First-principles data

With r2SCAN-D4/SMD//B3LYP-D4, we obtain for the aqueous cleavage of the Si-O bond of Si(OH)2F-OSiH3 (a cluster model of SiO2) by acid hydrolysis with H3O⁺ (no further explicit waters, etchant at 1 mol/L, associative path) (remark: this method missed its lab check; the change with temperature is unreliable; with so few waters the separated reactants lie too high, so the etchant seems too reactive) a log10(k_Eyring/s⁻¹) per bond at 80 °C with 1 mol/L etchant of -0.8 and a log10(k_Eyring/s⁻¹) per bond at 160 °C with 1 mol/L etchant of 0.5. Calculations on Si–Si scission by aqueous NH4⁺/HF2⁻ in Si(OH)3-SiH3 (Si cluster model) (explicit solvation by 3 extra waters, 1 molar etchant in preassociated form, associative channel) with PBE0-D3(BJ)/SMD//B3LYP-D4 (remark: this method missed its lab check; the change with temperature is unreliable) yield a log₁₀(k_TST/s⁻¹) per bond (80 °C, [preassociated etchant] = 1 M) of -0.8. With LC-ωPBE-D3(BJ)/SMD//B3LYP-D4, we obtain for Si–N bond cleavage by HF at Si(OH)2-NH in the Si(OH)2NH(SiH2NH) ring (silicon nitride cluster model) in aqueous solution (with 3 extra water molecules treated explicitly, 1 mol L⁻¹ etchant, direct pathway involving no adduct) (remark: this method missed its lab check; the change with temperature is unreliable; ωB97M-V's Si-N barriers are far below those from measured etch rates) a log10(k_Eyring/s⁻¹) per bond at 80 °C with 1 mol/L etchant of 4.5. Calculations on the aqueous cleavage of the Si-O bond of Si(OH)-O at a corner of the cube Si8O12, whose other corners bear H (a cluster model of SiO2) by HF (3 extra explicit H2O, [etchant] = 1 M, associative pathway) with PBE0-D3(BJ)/SMD//B3LYP-D4 (remark: this method missed its lab check; the change with temperature is unreliable) yield a log10(k_Eyring/s⁻¹) per bond at 80 °C with 1 mol/L etchant of 2.1. With PBE0-D3(BJ)/SMD//B3LYP-D4, we obtain for the breaking of the Si-O bond in SiF3-OB(OH)3⁻ (a model cluster for borosilicate glass) by OH⁻ in aqueous solution (3 extra explicit H2O, [etchant] = 1 M, associative pathway) (remark: this method missed its lab check; the change with temperature is unreliable; continuum solvation is poor at so high a charge) a log10(k_Eyring/s⁻¹) per bond at 80 °C with 1 mol/L etchant of 3.7. Calculations on the aqueous cleavage of the Si-O bond of Si(C(CH3)3)(OH)2-OSiH3 (a cluster model of a low-k film or a silane's monolayer) by F⁻ (3 further explicit waters, etchant at 1 mol/L, associative path) with PBE0-D3(BJ)/SMD//B3LYP-D4 (remark: this method missed its lab check; the change with temperature is unreliable) yield a log10(k_Eyring/s⁻¹) per bond at 80 °C with 1 mol/L etchant of -2.3. With PBE0-D3(BJ)/SMD//B3LYP-D4, we obtain for the aqueous Si(OH)F-Si + H2O reaction (Si–Si cleavage, (100)-like edge of the H-capped Si10 cage) (pure water, 3 explicit water molecules added, direct reaction, no adduct formed) (remark: this method missed its lab check; the change with temperature is unreliable) a log₁₀(k_TST/s⁻¹) per bond (pure H₂O, 80 °C) of 0.7 and a log₁₀(k_TST/s⁻¹) per bond (pure H₂O, 160 °C) of 1.3. Calculations on the aqueous cleavage of the Si-H bond of Si(GeH3)F2-H (a cluster model of SiGe) by HF (3 further explicit waters, etchant at 1 mol/L, associative path) with PBE0-D3(BJ)/SMD//B3LYP-D4 (remark: this method missed its lab check; the change with temperature is unreliable) yield a log10(k_Eyring/s⁻¹) per bond at 80 °C with 1 mol/L etchant of 4.1. Calculations on combined attack by HF(aq) and H3O⁺(aq) on the SiON model cluster Si(NHSiH3)(OSiH3)(OH)-NHSiH3 with rupture of the Si–N bond (explicit solvation by 3 extra waters, 1 molar etchant in preassociated form, associative channel) with PBE0-D3(BJ)/SMD//B3LYP-D4 (remark: this method missed its lab check; the change with temperature is unreliable; ωB97M-V's Si-N barriers are far below those from measured etch rates) yield a log₁₀(k_TST/s⁻¹) per bond (80 °C, [preassociated etchant] = 1 M) of 6.2. Calculations on the Si–H cleavage reaction of Si(OH)2F-H with OH⁻ in water (3 extra explicit H2O, [etchant] = 1 M, associative pathway) with PBE0-D3(BJ)/SMD//B3LYP-D4 (remark: this method missed its lab check; the change with temperature is unreliable) yield a log10(k_Eyring/s⁻¹) per bond at 80 °C with 1 mol/L etchant of 5.9. Calculations on the aqueous cleavage of the Si-Si bond of SiH2-SiH2 in the ring SiH2(SiH2)3 (a cluster model of amorphous silicon) by water (pure water, 3 explicit water molecules added, direct reaction, no adduct formed) with LC-ωPBE-D3(BJ)/SMD//B3LYP-D4 (remark: this method missed its lab check; the change with temperature is unreliable) yield a log₁₀(k_TST/s⁻¹) per bond (pure H₂O, 80 °C) of -3.9 and a log₁₀(k_TST/s⁻¹) per bond (pure H₂O, 160 °C) of -2.1. With r2SCAN-D4/SMD//B3LYP-D4, we obtain for the Si–F cleavage reaction of SiH3-F with OH⁻ in water (3 extra explicit H2O, [etchant] = 1 M, associative pathway) (remark: this method missed its lab check; the change with temperature is unreliable; rough, as its top isn't a saddle) a log10(k_Eyring/s⁻¹) per bond at 80 °C with 1 mol/L etchant of 7.5. With ωB97M-V/C-PCM//B3LYP-D4, we obtain for the cleavage of the Si–Si bond in the Si cluster model Si(SiH3)2(OH)-SiH3 by aqueous NH2O⁻ (3 extra explicit H2O, [etchant] = 1 M, associative pathway) (remark: this method missed its lab check; the change with temperature is unreliable) a log10(k_Eyring/s⁻¹) per bond at 80 °C with 1 mol/L etchant of 7.5. Calculations on the aqueous cleavage of the Si-Cl bond of Si(OSiH3)3-Cl (a cluster model of SiO2 with leftover Cl) by OH⁻ (3 further explicit waters, etchant at 1 mol/L, direct path with no adduct) with r2SCAN-D4/SMD//B3LYP-D4 (remark: this method missed its lab check; the change with temperature is unreliable) yield a log10(k_Eyring/s⁻¹) per bond at 80 °C with 1 mol/L etchant of 4.4. Calculations on Si–H bond cleavage by aqueous HF in Si(OSiH3)3-H (a cluster model of the native oxide on Si) (3 extra explicit H2O, [etchant] = 1 M, associative pathway) with ωB97M-V/C-PCM//B3LYP-D4 (remark: this method missed its lab check; the change with temperature is unreliable) yield a log10(k_Eyring/s⁻¹) per bond at 80 °C with 1 mol/L etchant of -2.3. Calculations on the aqueous cleavage of the Si-O bond of SiF-O at a corner of the cage Si4O6, whose other corners bear H (a cluster model of SiO2) by HF with H3O⁺ (explicit solvation by 3 extra waters, 1 molar etchant in preassociated form, associative channel) with LC-ωPBE-D3(BJ)/SMD//B3LYP-D4 (remark: this method missed its lab check; the change with temperature is unreliable) yield a log₁₀(k_TST/s⁻¹) per bond (80 °C, [preassociated etchant] = 1 M) of 3.9.